DFT results

Task: estimate the HSE06 on r2SCAN geometries result for an O atom (bonded to 1 In and 2 Zn at 1.80 to 2.12 Å) in a-InGaZnO$_4$ at a low density of 5.24 g/cm³ (quenched structure 6, no defects) (remark: such values missed their lab check; a learned potential made the glass; the sign means little, as η is near 1).
Answer: electric quadrupole coupling constant C_Q of the O-17 nucleus 2.73 MHz